First-principles data

Q: What does B1WC give for RbScZnBr4Cl2 [C2] (remark: doubtful: it includes the strain energy of another functional's geometry)?
A: The energy relative to the composition-weighted average of RbScZnBr6 and RbScZnCl6 in their P312 forms is 0.647 meV per atom.